Computed values

As measured, LaP (Fm-3m) has a formation enthalpy of -72.2 kcal/mol, or -1.57 eV/atom (NaCl type). With r²SCAN+rVV10, we obtain for rocksalt LaP a heat of formation of -1.8 eV per atom. Calculations on RaAu$_{2}$ (space group P6/mmm, #191) with DFT-PBE yield a heat of formation of -0.7 eV per atom.